compound; symmetry; system; functional; remark; result
ZrZnInAl; Pmmm; neutral vacancy on the In sublattice (V(In)), 32-atom supercell, referenced to the pure elements; DFT (r2SCAN); -; E_form 1.46 eV
Ni₂Zr₂Ge₃; Cmcm; -; hybrid DFT (HSE06); doubtful: it includes the strain energy of another functional's geometry; E_form -0.70 eV atom⁻¹
Ta₆GeSe₁₁; P3; two widely spaced dopants; SG4; doubtful: it includes the strain energy of another functional's geometry; E_int of the pair (< 0 for attraction) -0.454 eV
LaPdZn; P31m; Y substituting for La, 1 in 9; DFT (r2SCAN); -; DOS near EF (about ±0.4 eV) 0.646 states/eV per atom
Ge₅S₂SeTe₂; P1; neutral antisite Ge on the Se sublattice (Ge(Se)), supercell of 50 atoms; DFT-PBEsol; doubtful: the result may have an error that comes from the set-up or the analysis; average outward displacement of the defect's nearest neighbors -0.033 Å
SrLaAg₂Ge₂; P3̄m1; neutral vacancy on the Sr sublattice (V(Sr)), 24-atom supercell, referenced to the pure elements; DFT (r2SCAN); -; E_form 4.01 eV
ScPtAl; Pnma; -; DFT-PBEsol; without LO-TO splitting; maximum zone-center phonon frequency (no LO-TO splitting) 342 cm^-1
ZnSb₂; P2₁/c; -; DFT-PBEsol; -; E_form 0.02 eV atom⁻¹
ordered Ba₂.₅Ca₀.₅Mg₂; P4/mmm; Ag-on-Mg substitution (Ag(Mg)) (site 2 of 2), substituted fraction x = 1/16; DFT (r2SCAN); -; substitutional energy -0.20 eV
ZnO; I4/m; (110) facet, film thickness 11.6 Å; vdW-DF3-opt1; doubtful: it includes the strain energy of another functional's geometry; surface formation energy 0.58 J m⁻²
La₄Pt₄MgIn; P4/m; -; PET-OMAD-S (machine-learned potential); -; volume per atom 24.1 Å^3/atom
CaMgY₂; P4/mmm; (110) facet, film thickness 5.3 Å; r2SCAN+SOC; -; DOS near EF (about ±0.2 eV) 1.093 states/eV per atom
BiSbTe₃; Pmn2₁; 2D form, 2 layers thick; r2SCAN+D3(BJ); -; cleavage energy 0.39 J m⁻²
Ba2ScBiO2Te3; Cm; -; DFT-PBEsol; -; mixing enthalpy with respect to C2/m Ba₂Bi₂O₂Te₃ and C2/m Ba₂Sc₂O₂Te₃ 8.849 meV per atom
Fe₂P₂O₇; C2/m; Si-on-P substitution (Si(P)), substituted fraction x = 1/6; hybrid DFT (HSE06); doubtful: it includes the strain energy of another functional's geometry; substitutional energy -1.93 eV
Y₂CrFe; R3m; -; HSEsol; -; DOS near EF (about ±0.4 eV) 0.752 states/eV per atom
CrNi₇; Fm3̄m; neutral vacancy on the Ni sublattice (V(Ni)) (next to 2 Cr and 10 Ni), supercell of 32 atoms, under nickel-rich conditions; DFT-PBEsol; -; E_form 1.83 eV
BeZn3TeS3; R3m; -; DFT (r2SCAN); -; "longitudinal sound speed in the polycrystalline material 5.296 km/s; shear sound speed (polycrystalline) 2.922 km/s; θD from the mean sound velocity 356.4 K"
FeCo₃Pt₂Ni₆; Immm; -; EAM (force field); -; B0 190 GPa
Sc₃Cu₂Ga₃; Cmcm; Hf-on-Sc substitution (Hf(Sc)) (next to 4 Cu, 7 Ga and 4 Sc), substituted fraction x = 1/18; DFT (r2SCAN); -; DOS near EF (about ±0.4 eV) 0.561 states/eV per atom
SrCa2Al; -; (110) film, about 8 Å thick (on the ordered crystal's own axes); DFT-PBEsol; -; work function Φ 2.95 eV
La3Y3ScSe8; R-3m; neutral La vacancy, 30-atom cell, from the pure elements; r2SCAN+SOC; doubtful: it includes the strain energy of another functional's geometry; E_form 1.68 eV
GaAl₃P₂As₂; Amm2; neutral vacancy on the As sublattice (V(As)), supercell of 32 atoms; B1WC; doubtful: the moment doesn't fit the electron count, so bands are partly filled on this k-mesh; "calculated largest spacing between adjacent energy levels near the Fermi level 0.879 eV; calculated energy separation between the highest filled and lowest empty states 0.000 eV; M_tot per cell 0.500 μ_B; largest local spin magnetic moment μ_spin 0.042 μ_B"
Ga4Se3S; C2/m; sheet, 1 layer; r2SCAN+rVV10; -; E_form -0.66 eV atom⁻¹